Relaxed structures from a DFT study of W on Si's site at the Si core of the basal 30° Shockley partial in SiC (P63mc)

They can include metastable forms and reference structures, such as a clean host or a free molecule. Learned potentials proposed many of the starting structures, and made any amorphous part.

The defect in the dipole's cell (C448Si447W, net moment 2 μB), relaxed in r2SCAN:
896
Lattice="19.1785 -20.1684 -0.681 18.2296 20.1684 0.7312 0 0 12.3107" pbc="T T T"
Si 11.869 0.265 0.046
Si 20.807 -2.2 0.125
C 15.393 -0.33 0.085
C 17.273 -17.956 0.197
Si 20.837 -17.332 0.198
C 20.891 -5.355 0.235
Si 19.1 -4.729 0.225
C 19.044 -2.834 0.154
C 24.384 -2.808 0.154
Si 15.488 -2.219 0.191
Si 26.143 -2.147 0.155
C 15.554 -15.433 0.29
C 20.889 -15.442 0.251
Si 19.115 -14.808 0.263
C 19.141 -12.913 0.292
C 24.502 -12.927 0.313
Si 15.585 -12.287 0.327
Si 20.925 -12.29 0.291
C 15.592 -10.403 0.326
C 20.931 -10.399 0.3
Si 17.368 -9.772 0.301
Si 22.712 -9.765 0.32
C 17.36 -7.879 0.282
C 22.702 -7.864 0.31
Si 15.581 -7.261 0.297
Si 20.915 -7.245 0.278
C 15.56 -5.375 0.27
C 26.26 -5.324 0.331
Si 13.78 -4.756 0.311
Si 24.454 -4.703 0.26
C 13.74 -2.862 0.275
Si 10.25 -2.318 0.337
C 13.807 -12.902 0.367
C 10.257 -10.391 0.429
C 26.287 -10.404 0.38
Si 12.036 -9.774 0.377
Si 28.07 -9.768 0.449
C 12.033 -7.892 0.357
Si 10.253 -7.286 0.418
Si 26.274 -7.225 0.378
C 10.249 -5.414 0.422
C 28.064 -7.852 0.474
Si 8.479 -4.785 0.496
Si 29.909 -4.733 0.507
C 8.487 -2.907 0.536
C 29.991 -2.859 0.493
C 31.685 -5.364 0.596
Si 8.668 0.248 0.593
C 3.223 -2.845 0.668
Si 5.001 -2.222 0.652
Si 31.781 -2.186 0.685
C 5.076 -0.327 0.75
C 31.886 -0.296 0.847
Si 3.328 0.313 0.78
Si 35.426 0.323 0.843
Si 30.145 0.345 0.938
C 3.427 2.203 0.875
Si 7.051 2.788 0.939
C 8.848 2.115 0.989
C 30.208 2.249 1.032
Si 33.743 2.848 0.968
C 7.091 4.685 0.996
Si 5.304 5.338 0.964
Si 7.112 7.86 1.038
Si 28.482 2.968 1.149
Si 10.698 5.297 1.121
Si 32.019 5.377 1.074
C 10.69 7.212 1.123
C 28.491 4.825 1.167
Si 26.711 5.419 1.243
C 26.709 7.296 1.233
Si 12.473 7.853 1.205
Si 28.488 7.904 1.175
C 12.465 9.755 1.215
Si 24.927 10.398 1.229
C 24.93 12.28 1.224
Si 12.479 12.915 1.247
C 24.997 2.252 1.317
C 12.498 4.684 1.258
C 23.182 4.752 1.322
Si 16.078 5.349 1.327
Si 21.405 5.372 1.342
C 16.053 7.246 1.283
C 21.384 7.264 1.309
Si 17.829 7.875 1.304
Si 23.155 7.896 1.285
C 17.819 9.765 1.293
C 23.15 9.775 1.266
Si 14.251 10.387 1.261
Si 19.598 10.398 1.293
C 14.258 12.286 1.282
C 19.606 12.292 1.301
Si 17.83 12.914 1.309
Si 23.16 12.908 1.271
C 17.857 14.804 1.341
C 23.176 14.791 1.302
Si 16.086 15.438 1.341
Si 21.413 15.431 1.339
Si 25.069 0.352 1.435
C 14.34 2.19 1.421
C 19.705 2.215 1.426
Si 12.524 2.786 1.353
Si 17.917 2.837 1.425
Si 23.223 2.864 1.371
C 17.866 4.726 1.358
C 16.14 17.334 1.404
Si 17.929 17.964 1.421
C 23.337 -0.299 1.522
Si 19.804 0.32 1.532
C 18.008 19.86 1.499
C 18.056 -0.322 1.572
Si 14.451 0.299 1.599
C 19.934 -17.959 1.724
Si 18.17 -17.328 1.744
C 16.389 -2.846 1.73
C 21.714 -2.824 1.688
C 27.012 -2.79 1.747
Si 18.145 -2.21 1.682
Si 23.481 -2.184 1.676
C 12.662 -0.351 1.693
C 18.217 -15.438 1.797
Si 16.448 -14.804 1.828
Si 21.793 -14.815 1.799
C 21.819 -12.917 1.828
Si 18.252 -12.29 1.836
Si 23.606 -12.295 1.849
C 18.259 -10.401 1.839
Si 20.037 -9.768 1.836
C 14.693 -7.88 1.846
C 20.028 -7.872 1.82
Si 18.245 -7.253 1.814
C 18.222 -5.365 1.777
C 23.573 -5.337 1.81
Si 16.438 -4.739 1.79
Si 21.773 -4.719 1.768
Si 12.827 -2.234 1.807
C 16.472 -12.912 1.857
Si 12.924 -12.274 1.916
C 12.927 -10.397 1.908
C 23.608 -10.398 1.865
Si 14.702 -9.771 1.867
Si 25.391 -9.763 1.91
C 25.383 -7.852 1.913
Si 12.912 -7.266 1.883
Si 23.592 -7.233 1.854
C 12.893 -5.379 1.866
Si 11.113 -4.758 1.944
Si 27.133 -4.681 1.882
Si 9.364 -9.775 1.976
C 9.362 -7.899 1.962
Si 7.59 -7.277 2.023
Si 28.962 -7.213 2.032
C 7.599 -5.401 2.046
C 28.969 -5.277 2.043
C 11.066 -2.832 1.951
Si 5.84 -4.75 2.106
Si 7.666 -2.259 2.118
W 28.977 -2.248 2.13
Si 32.587 -4.722 2.163
C 5.878 -2.856 2.165
C 32.64 -2.822 2.235
Si 2.352 -2.208 2.218
C 7.828 -0.367 2.196
Si 34.442 -2.199 2.271
C 2.423 -0.313 2.296
Si 0.671 0.319 2.32
Si 6.027 0.287 2.278
C 34.529 -0.304 2.372
Si 32.771 0.334 2.414
Si 27.649 0.541 2.362
C 6.127 2.175 2.446
Si 4.346 2.82 2.431
C 29.312 -0.226 2.521
C 32.85 2.223 2.503
C 4.395 4.713 2.488
Si 9.781 2.727 2.619
Si 31.096 2.866 2.575
C 9.792 4.646 2.625
C 31.128 4.755 2.62
Si 8.001 5.31 2.559
C 8.008 7.222 2.583
C 27.617 2.37 2.712
Si 29.371 5.419 2.698
C 29.377 7.296 2.706
Si 9.793 7.85 2.651
C 9.787 9.756 2.677
Si 11.568 10.395 2.745
Si 25.852 2.917 2.827
C 25.827 4.791 2.8
Si 13.396 5.329 2.799
Si 24.054 5.396 2.845
C 13.376 7.231 2.759
C 18.722 7.255 2.85
C 24.043 7.282 2.821
Si 15.155 7.865 2.81
Si 20.494 7.884 2.846
Si 25.818 7.903 2.778
C 15.145 9.758 2.807
C 20.487 9.77 2.83
C 25.816 9.777 2.76
Si 16.927 10.394 2.829
Si 22.263 10.402 2.81
C 11.567 12.307 2.772
C 16.934 12.291 2.843
C 22.269 12.29 2.812
Si 15.156 12.915 2.831
Si 20.497 12.914 2.84
C 11.607 2.136 2.895
C 22.355 2.229 2.929
Si 15.239 2.824 2.949
C 15.191 4.714 2.867
C 20.527 4.736 2.893
Si 18.746 5.36 2.889
C 15.183 14.808 2.864
C 20.52 14.801 2.872
Si 18.753 15.436 2.89
C 18.8 17.33 2.949
C 26.046 -0.248 2.986
Si 22.442 0.334 3.044
C 17.037 2.206 2.974
Si 20.576 2.847 2.951
C 15.402 -0.334 3.13
C 20.695 -0.312 3.09
Si 17.148 0.311 3.086
C 19.043 -2.834 3.236
Si 20.805 -2.199 3.209
C 17.274 -17.955 3.274
Si 20.838 -17.333 3.274
C 20.889 -15.442 3.328
Si 19.115 -14.809 3.34
C 15.561 -5.376 3.344
C 20.89 -5.354 3.316
Si 19.099 -4.729 3.304
Si 24.463 -4.693 3.349
C 13.741 -2.867 3.332
C 24.409 -2.792 3.261
Si 15.489 -2.222 3.256
Si 26.185 -2.119 3.257
Si 11.791 0.255 3.294
C 15.555 -15.432 3.367
C 13.807 -12.901 3.445
C 19.141 -12.913 3.369
C 24.5 -12.924 3.39
Si 15.586 -12.287 3.403
Si 20.925 -12.29 3.368
C 15.592 -10.403 3.4
C 20.931 -10.399 3.378
Si 17.368 -9.772 3.378
Si 22.712 -9.765 3.398
C 12.033 -7.892 3.434
C 17.36 -7.879 3.358
C 22.702 -7.864 3.39
Si 15.581 -7.261 3.375
Si 20.914 -7.245 3.358
C 26.267 -5.311 3.43
Si 13.781 -4.758 3.383
C 10.257 -10.389 3.507
C 26.287 -10.403 3.458
Si 12.036 -9.774 3.453
Si 28.07 -9.766 3.524
C 28.064 -7.849 3.55
Si 10.253 -7.287 3.486
Si 26.277 -7.217 3.465
C 10.248 -5.416 3.492
Si 8.476 -4.791 3.585
Si 29.913 -4.688 3.648
C 8.475 -2.917 3.647
Si 10.229 -2.316 3.597
C 31.683 -5.352 3.678
C 3.224 -2.844 3.74
Si 5.002 -2.221 3.721
C 30.027 -2.806 3.813
Si 31.794 -2.17 3.81
C 5.085 -0.327 3.793
Si 3.332 0.312 3.837
Si 8.594 0.263 3.841
Si 35.43 0.323 3.923
C 3.43 2.202 3.95
C 31.887 -0.28 3.957
Si 30.132 0.384 4.047
Si 7.037 2.803 4.023
Si 33.744 2.849 4.046
Si 5.3 5.343 4.043
C 8.813 2.139 4.086
C 30.218 2.263 4.131
C 7.083 4.695 4.075
Si 7.111 7.86 4.116
C 10.218 -0.507 4.159
Si 28.477 2.93 4.235
C 28.487 4.805 4.249
Si 10.7 5.298 4.196
Si 32.02 5.378 4.152
C 10.691 7.213 4.198
C 12.503 4.689 4.329
Si 26.713 5.415 4.32
C 26.71 7.295 4.311
Si 12.473 7.853 4.282
Si 28.487 7.907 4.253
C 12.465 9.755 4.292
C 23.15 9.776 4.344
Si 14.25 10.389 4.339
Si 24.927 10.399 4.306
C 24.93 12.281 4.301
Si 12.476 12.923 4.327
Si 23.16 12.908 4.346
C 24.998 2.261 4.391
Si 12.537 2.796 4.424
Si 23.224 2.865 4.446
C 17.864 4.725 4.436
C 23.182 4.753 4.399
Si 16.076 5.348 4.405
Si 21.405 5.373 4.419
C 16.052 7.245 4.361
C 21.384 7.264 4.387
Si 17.829 7.875 4.382
Si 23.154 7.896 4.362
C 17.819 9.764 4.37
Si 19.598 10.398 4.371
C 14.256 12.29 4.36
C 19.606 12.292 4.379
Si 17.83 12.914 4.388
C 17.857 14.804 4.42
C 23.176 14.792 4.375
Si 16.087 15.439 4.42
Si 21.413 15.431 4.414
Si 25.11 0.369 4.496
C 14.357 2.192 4.493
C 19.702 2.215 4.505
Si 17.914 2.835 4.504
C 16.141 17.334 4.484
Si 17.93 17.964 4.499
C 23.358 -0.288 4.585
Si 19.794 0.32 4.612
C 18.009 19.86 4.579
C 12.847 -0.366 4.75
C 18.038 -0.32 4.653
Si 14.536 0.298 4.661
C 19.937 -17.96 4.801
Si 18.171 -17.329 4.822
Si 21.776 -4.717 4.847
C 16.378 -2.842 4.809
C 21.719 -2.821 4.768
Si 18.138 -2.209 4.761
Si 23.487 -2.173 4.76
C 18.218 -15.439 4.875
Si 16.448 -14.804 4.907
Si 21.79 -14.811 4.877
C 16.471 -12.911 4.935
C 21.817 -12.914 4.906
Si 18.252 -12.289 4.913
Si 23.605 -12.295 4.928
C 18.258 -10.401 4.917
C 23.608 -10.398 4.944
Si 14.707 -9.776 4.945
Si 20.037 -9.769 4.914
C 14.704 -7.893 4.923
C 20.026 -7.873 4.898
Si 18.243 -7.253 4.891
Si 23.593 -7.233 4.932
C 12.926 -5.419 4.944
C 18.218 -5.364 4.855
C 23.574 -5.338 4.888
Si 16.433 -4.737 4.869
C 27.209 -2.726 4.867
Si 12.872 -2.261 4.88
Si 12.925 -12.273 4.994
C 12.928 -10.395 4.985
Si 25.392 -9.762 4.988
C 9.365 -7.891 5.041
C 25.383 -7.852 4.993
Si 12.929 -7.286 4.961
Si 11.153 -4.838 5.018
Si 27.19 -4.656 4.966
C 11.166 -3.009 5.02
Si 9.366 -9.771 5.054
Si 7.589 -7.278 5.102
Si 28.965 -7.224 5.11
C 7.591 -5.406 5.126
C 28.973 -5.322 5.129
Si 5.83 -4.756 5.185
Si 32.594 -4.72 5.242
C 5.845 -2.87 5.244
Si 7.603 -2.251 5.2
C 32.672 -2.826 5.328
Si 2.359 -2.209 5.296
Si 29.049 -2.13 5.258
C 7.616 -0.357 5.296
Si 34.455 -2.198 5.358
C 2.442 -0.313 5.373
Si 0.68 0.318 5.398
Si 5.931 0.303 5.37
C 34.542 -0.303 5.453
C 29.177 -0.25 5.544
Si 32.791 0.339 5.489
C 6.103 2.189 5.526
Si 4.335 2.832 5.511
C 32.857 2.228 5.585
C 4.389 4.721 5.566
Si 8.003 5.31 5.635
Si 9.8 2.74 5.687
Si 31.105 2.877 5.656
C 9.797 4.653 5.701
C 31.132 4.761 5.701
C 8.008 7.222 5.661
Si 9.793 7.85 5.728
C 27.594 2.375 5.785
Si 29.373 5.423 5.768
C 13.374 7.23 5.838
C 29.378 7.298 5.781
C 9.787 9.757 5.754
C 25.817 9.779 5.837
Si 11.57 10.394 5.822
C 11.57 12.301 5.849
C 10.245 -0.515 5.9
Si 25.838 2.928 5.901
C 15.189 4.713 5.947
C 25.822 4.798 5.879
Si 13.393 5.326 5.879
Si 24.052 5.4 5.923
C 18.722 7.255 5.927
C 24.042 7.284 5.899
Si 15.154 7.865 5.888
Si 20.495 7.884 5.924
Si 25.818 7.904 5.855
C 15.144 9.758 5.884
C 20.487 9.77 5.908
Si 16.927 10.393 5.907
Si 22.264 10.402 5.888
C 16.935 12.29 5.921
C 22.27 12.291 5.89
Si 15.156 12.915 5.909
Si 20.498 12.915 5.918
C 15.186 14.806 5.943
C 20.522 14.802 5.949
C 25.951 -0.283 6.042
C 11.638 2.155 5.955
C 22.358 2.23 6.007
Si 15.235 2.823 6.029
Si 20.577 2.847 6.028
C 20.528 4.736 5.97
Si 18.746 5.36 5.966
Si 18.755 15.436 5.968
C 18.804 17.331 6.027
Si 22.453 0.336 6.111
Si 27.594 0.557 6.15
C 17.034 2.207 6.056
C 15.393 -0.33 6.241
C 20.703 -0.311 6.163
Si 11.868 0.265 6.201
Si 17.143 0.312 6.184
C 19.044 -2.834 6.311
C 24.43 -2.8 6.328
Si 15.487 -2.219 6.346
Si 20.808 -2.199 6.285
Si 26.209 -2.135 6.332
C 17.276 -17.955 6.354
Si 20.838 -17.332 6.354
C 15.556 -15.431 6.447
C 20.889 -15.442 6.406
Si 19.115 -14.808 6.418
C 19.141 -12.913 6.447
Si 20.925 -12.29 6.446
C 17.36 -7.879 6.437
Si 20.914 -7.245 6.435
C 15.559 -5.375 6.425
C 20.89 -5.355 6.392
Si 19.099 -4.729 6.381
Si 24.469 -4.697 6.423
C 13.739 -2.863 6.43
C 13.807 -12.9 6.524
C 24.502 -12.927 6.468
Si 15.586 -12.286 6.483
C 15.592 -10.403 6.481
C 20.931 -10.399 6.456
C 26.287 -10.405 6.536
Si 12.036 -9.774 6.532
Si 17.368 -9.772 6.457
Si 22.712 -9.764 6.475
C 12.033 -7.892 6.512
C 22.702 -7.863 6.467
Si 15.58 -7.261 6.453
Si 26.282 -7.212 6.539
C 26.279 -5.298 6.5
Si 13.78 -4.756 6.466
Si 10.25 -2.318 6.492
C 10.257 -10.391 6.584
Si 28.07 -9.769 6.603
C 28.064 -7.857 6.628
Si 10.253 -7.286 6.573
C 10.249 -5.414 6.577
Si 8.479 -4.785 6.652
Si 29.897 -4.695 6.7
C 8.487 -2.907 6.691
Si 8.668 0.248 6.748
C 31.676 -5.348 6.753
C 3.224 -2.845 6.824
C 29.95 -2.8 6.785
Si 5.001 -2.222 6.807
Si 31.766 -2.188 6.858
C 5.076 -0.327 6.905
Si 3.328 0.313 6.935
C 31.889 -0.293 7.006
Si 35.431 0.323 7.002
C 3.428 2.203 7.031
Si 30.151 0.351 7.085
C 8.848 2.115 7.144
Si 7.051 2.787 7.094
Si 33.746 2.849 7.127
Si 5.304 5.338 7.12
C 30.208 2.248 7.193
C 7.091 4.685 7.151
Si 32.021 5.38 7.233
Si 7.112 7.859 7.194
Si 28.482 2.973 7.305
C 28.492 4.829 7.323
Si 10.698 5.297 7.276
C 10.69 7.212 7.277
Si 28.488 7.905 7.33
C 12.498 4.684 7.413
Si 26.711 5.42 7.398
C 16.053 7.246 7.438
C 26.709 7.297 7.389
Si 12.473 7.853 7.36
Si 23.155 7.896 7.44
C 12.465 9.754 7.37
C 17.819 9.765 7.448
C 23.15 9.776 7.422
Si 14.249 10.39 7.417
Si 19.598 10.398 7.448
Si 24.927 10.398 7.384
C 14.254 12.291 7.438
C 24.93 12.28 7.379
Si 12.474 12.925 7.403
Si 23.16 12.908 7.426
C 24.998 2.252 7.471
Si 12.524 2.786 7.508
Si 23.223 2.865 7.526
C 17.865 4.726 7.513
C 23.183 4.752 7.478
Si 16.077 5.35 7.482
Si 21.405 5.372 7.498
C 21.385 7.264 7.465
Si 17.829 7.876 7.459
C 19.606 12.292 7.456
Si 17.831 12.914 7.465
C 17.858 14.804 7.497
C 23.176 14.791 7.457
Si 16.088 15.438 7.498
Si 21.413 15.431 7.494
Si 25.072 0.352 7.588
C 14.34 2.19 7.576
C 19.704 2.216 7.582
Si 17.917 2.837 7.581
C 16.148 17.334 7.567
Si 17.933 17.964 7.58
C 18.055 -0.321 7.727
C 23.34 -0.298 7.676
Si 19.803 0.321 7.687
C 18.011 19.86 7.657
C 21.724 -2.823 7.842
Si 18.143 -2.21 7.837
Si 23.496 -2.182 7.833
C 12.662 -0.351 7.849
Si 14.451 0.299 7.754
C 19.935 -17.958 7.88
Si 18.171 -17.327 7.9
C 18.22 -5.365 7.932
Si 16.437 -4.739 7.945
Si 21.776 -4.719 7.923
C 16.388 -2.846 7.885
C 18.218 -15.438 7.953
Si 16.449 -14.803 7.984
Si 21.793 -14.815 7.954
C 16.472 -12.911 8.013
C 21.819 -12.917 7.983
Si 18.252 -12.289 7.991
Si 23.606 -12.295 8.004
C 18.259 -10.402 7.994
C 23.608 -10.398 8.02
Si 14.702 -9.771 8.023
Si 20.037 -9.769 7.991
C 14.693 -7.88 8.001
C 20.027 -7.873 7.975
Si 12.912 -7.266 8.038
Si 18.244 -7.253 7.969
Si 23.593 -7.232 8.009
C 12.893 -5.379 8.022
C 23.576 -5.337 7.964
Si 27.188 -4.655 8.047
C 27.205 -2.721 7.955
Si 12.826 -2.234 7.962
Si 12.924 -12.274 8.073
C 12.927 -10.397 8.063
Si 9.364 -9.775 8.132
Si 25.392 -9.762 8.064
C 9.362 -7.899 8.118
C 25.384 -7.85 8.066
Si 11.113 -4.758 8.099
C 11.066 -2.832 8.106
Si 7.59 -7.277 8.178
Si 28.963 -7.226 8.184
C 7.599 -5.401 8.201
C 28.973 -5.321 8.201
Si 5.84 -4.75 8.262
Si 32.586 -4.721 8.317
C 5.878 -2.856 8.32
Si 7.666 -2.259 8.273
Si 29.052 -2.155 8.301
C 32.642 -2.824 8.393
Si 2.354 -2.209 8.374
Si 34.441 -2.2 8.429
C 7.828 -0.367 8.351
Si 6.027 0.287 8.434
C 2.425 -0.313 8.452
C 34.528 -0.304 8.529
Si 0.673 0.32 8.476
Si 27.633 0.551 8.509
C 29.274 -0.29 8.624
Si 32.769 0.331 8.569
C 6.127 2.175 8.601
Si 4.346 2.82 8.586
C 4.395 4.713 8.643
C 32.85 2.222 8.66
Si 31.096 2.864 8.732
Si 8.001 5.309 8.714
C 8.008 7.221 8.738
Si 9.782 2.727 8.775
C 9.792 4.646 8.78
C 31.128 4.753 8.777
Si 9.793 7.849 8.806
C 9.787 9.754 8.831
C 27.62 2.369 8.867
Si 29.371 5.418 8.855
C 13.376 7.231 8.914
C 29.377 7.296 8.862
Si 25.818 7.903 8.934
C 25.816 9.777 8.915
Si 11.569 10.392 8.899
C 11.569 12.301 8.926
Si 25.851 2.918 8.982
C 15.191 4.714 9.022
C 20.527 4.736 9.048
C 25.828 4.791 8.955
Si 13.395 5.329 8.954
Si 18.746 5.361 9.045
Si 24.055 5.396 9.001
C 18.722 7.255 9.005
C 24.044 7.281 8.977
Si 15.155 7.866 8.965
Si 20.494 7.884 9.001
C 15.145 9.759 8.962
C 20.487 9.77 8.986
Si 16.927 10.394 8.984
Si 22.263 10.401 8.966
C 16.934 12.291 8.999
C 22.27 12.29 8.967
Si 15.155 12.915 8.987
Si 20.498 12.914 8.996
C 15.182 14.808 9.02
C 20.521 14.801 9.027
Si 18.755 15.435 9.046
C 26.049 -0.249 9.142
C 11.607 2.136 9.051
C 17.037 2.206 9.129
C 22.355 2.23 9.084
Si 15.239 2.824 9.104
Si 20.576 2.848 9.106
C 18.805 17.329 9.106
C 20.694 -0.311 9.243
Si 17.147 0.311 9.241
Si 22.442 0.335 9.196
C 15.402 -0.334 9.285
C 17.274 -17.955 9.43
Si 20.839 -17.333 9.43
C 19.041 -2.834 9.388
C 24.438 -2.79 9.403
Si 15.488 -2.222 9.411
Si 20.804 -2.2 9.359
Si 26.226 -2.121 9.417
Si 11.792 0.255 9.449
C 15.555 -15.432 9.523
C 20.89 -15.442 9.484
Si 19.115 -14.809 9.495
C 19.141 -12.913 9.525
C 24.499 -12.925 9.545
Si 20.925 -12.291 9.524
C 20.93 -10.4 9.533
Si 17.368 -9.772 9.534
C 17.36 -7.879 9.513
C 22.701 -7.866 9.542
Si 15.581 -7.261 9.53
Si 20.914 -7.246 9.511
C 15.56 -5.376 9.5
C 20.889 -5.356 9.468
Si 13.781 -4.758 9.538
Si 19.098 -4.729 9.458
Si 24.472 -4.693 9.499
C 13.74 -2.867 9.487
C 13.808 -12.902 9.6
Si 15.586 -12.287 9.559
C 15.592 -10.403 9.556
C 26.286 -10.407 9.612
Si 12.036 -9.774 9.608
Si 22.711 -9.766 9.552
C 12.033 -7.892 9.589
Si 10.253 -7.287 9.641
Si 26.28 -7.216 9.614
C 10.248 -5.416 9.647
C 26.276 -5.304 9.576
C 10.256 -10.39 9.662
Si 28.069 -9.772 9.679
C 28.063 -7.862 9.702
Si 8.477 -4.791 9.741
C 31.674 -5.351 9.83
Si 29.892 -4.704 9.772
C 8.475 -2.917 9.802
C 29.936 -2.807 9.834
Si 10.229 -2.317 9.753
C 3.225 -2.845 9.896
Si 5.003 -2.221 9.877
Si 31.753 -2.187 9.935
C 5.086 -0.327 9.949
Si 3.333 0.312 9.992
Si 8.595 0.262 9.997
C 31.863 -0.293 10.098
Si 35.429 0.323 10.078
C 3.43 2.202 10.106
Si 30.105 0.354 10.174
C 8.813 2.139 10.241
Si 7.037 2.803 10.179
Si 33.744 2.848 10.201
C 7.083 4.695 10.23
Si 5.3 5.342 10.198
C 10.218 -0.507 10.314
C 30.207 2.241 10.275
Si 32.021 5.377 10.308
Si 7.111 7.858 10.271
Si 28.474 2.924 10.393
C 28.487 4.8 10.405
Si 10.7 5.297 10.351
C 10.691 7.212 10.354
Si 12.473 7.852 10.437
Si 28.487 7.906 10.408
C 12.465 9.753 10.447
C 24.997 2.261 10.545
C 12.503 4.689 10.484
Si 26.713 5.413 10.477
C 16.052 7.245 10.516
C 21.384 7.264 10.542
C 26.71 7.293 10.466
Si 17.828 7.875 10.537
Si 23.155 7.896 10.518
C 17.819 9.764 10.525
C 23.151 9.776 10.499
Si 14.25 10.389 10.494
Si 19.598 10.398 10.526
Si 24.927 10.399 10.461
C 14.254 12.291 10.515
C 19.606 12.291 10.534
C 24.93 12.281 10.456
Si 12.473 12.922 10.48
Si 17.831 12.914 10.543
Si 23.16 12.908 10.502
C 23.177 14.792 10.53
Si 25.107 0.37 10.649
C 14.357 2.191 10.649
Si 12.537 2.796 10.58
Si 23.223 2.865 10.601
C 17.864 4.725 10.591
C 23.182 4.753 10.555
Si 16.076 5.348 10.56
Si 21.405 5.373 10.575
C 17.858 14.804 10.575
Si 16.088 15.438 10.574
Si 21.413 15.431 10.569
C 16.144 17.333 10.637
C 23.355 -0.29 10.735
C 19.702 2.215 10.66
Si 17.914 2.835 10.659
Si 17.931 17.964 10.654
C 18.009 19.859 10.734
C 18.038 -0.32 10.808
Si 14.536 0.298 10.816
Si 19.794 0.32 10.766
C 21.715 -2.822 10.912
Si 18.137 -2.209 10.915
Si 23.48 -2.177 10.897
C 12.847 -0.366 10.905
C 19.937 -17.96 10.957
Si 18.171 -17.329 10.977
C 18.218 -15.439 11.03
Si 21.79 -14.812 11.032
Si 18.243 -7.253 11.046
C 18.218 -5.364 11.009
C 23.571 -5.342 11.034
Si 16.433 -4.737 11.024
Si 21.774 -4.719 10.997
C 16.378 -2.842 10.964
C 27.181 -2.736 11.032
Si 12.872 -2.261 11.036
Si 16.448 -14.804 11.061
C 16.471 -12.911 11.09
C 21.817 -12.915 11.062
Si 12.925 -12.274 11.149
Si 18.252 -12.289 11.069
Si 23.605 -12.296 11.083
C 12.928 -10.396 11.141
C 18.258 -10.402 11.072
C 23.607 -10.399 11.099
Si 14.707 -9.777 11.1
Si 20.037 -9.769 11.069
Si 25.391 -9.765 11.14
C 14.704 -7.893 11.079
C 20.026 -7.873 11.053
C 25.382 -7.857 11.14
Si 12.929 -7.286 11.116
Si 23.592 -7.236 11.082
C 12.927 -5.419 11.099
Si 27.179 -4.666 11.123
Si 9.366 -9.771 11.21
C 9.365 -7.891 11.196
Si 11.153 -4.838 11.173
C 11.166 -3.008 11.175
Si 7.589 -7.278 11.257
Si 28.961 -7.235 11.257
C 7.591 -5.406 11.281
C 28.965 -5.337 11.268
Si 5.83 -4.756 11.34
Si 29.01 -2.144 11.341
Si 32.591 -4.726 11.391
C 5.846 -2.87 11.4
Si 7.603 -2.251 11.355
C 32.656 -2.83 11.457
Si 2.359 -2.209 11.452
Si 34.447 -2.2 11.5
C 7.616 -0.357 11.452
C 2.442 -0.313 11.528
Si 5.931 0.303 11.525
C 34.533 -0.305 11.602
Si 0.68 0.318 11.553
Si 32.778 0.333 11.635
C 29.166 -0.269 11.685
C 6.103 2.189 11.681
C 32.852 2.222 11.735
Si 4.335 2.832 11.667
C 4.389 4.721 11.722
Si 9.8 2.74 11.842
Si 31.1 2.866 11.804
Si 8.003 5.31 11.791
C 8.008 7.221 11.816
C 27.592 2.362 11.942
C 9.797 4.653 11.857
C 31.129 4.754 11.851
Si 29.373 5.42 11.923
C 29.378 7.297 11.936
Si 9.793 7.849 11.884
C 9.786 9.755 11.91
C 25.823 4.795 12.034
Si 13.393 5.326 12.035
C 13.374 7.229 11.994
Si 15.154 7.864 12.043
Si 25.818 7.903 12.011
C 15.145 9.757 12.039
C 25.817 9.778 11.992
Si 11.57 10.391 11.976
Si 22.264 10.402 12.043
C 11.569 12.298 12.003
C 22.27 12.291 12.045
C 10.245 -0.515 12.056
C 11.638 2.155 12.11
Si 25.839 2.924 12.057
C 15.189 4.713 12.103
C 20.528 4.735 12.125
Si 18.746 5.36 12.122
Si 24.052 5.399 12.078
C 18.722 7.255 12.083
C 24.043 7.283 12.054
Si 20.495 7.884 12.079
C 20.487 9.77 12.063
Si 16.927 10.393 12.062
C 16.935 12.289 12.076
Si 15.156 12.913 12.064
Si 20.498 12.915 12.073
C 15.185 14.805 12.096
C 20.522 14.802 12.105
Si 18.754 15.436 12.123
C 25.939 -0.285 12.197
C 17.034 2.206 12.211
C 22.359 2.229 12.161
Si 15.235 2.823 12.185
Si 20.578 2.846 12.183
C 18.804 17.331 12.183
C 20.703 -0.312 12.317
Si 17.143 0.311 12.339
Si 22.453 0.334 12.264
Si 27.592 0.539 12.314
